Simulation summary

H elimination from cyclo[CH2CHCHCHCHCH]* to give C6H6* and H* on the (10-15) facet of Ru by harmonic transition-state theory on r2SCAN+rVV10//rev-vdW-DF2 (remark: the same calculation in rev-vdW-DF2 missed its lab check on barriers) => log10 of the forward rate constant in s⁻¹ (200 °C) 10.3, log10 of the forward rate constant in s⁻¹ (300 °C) 10.7, log10 of the forward rate constant in s⁻¹ (400 °C) 11.0, log10 of the backward rate constant in s⁻¹ (300 °C, per site at unit coverages) 4.0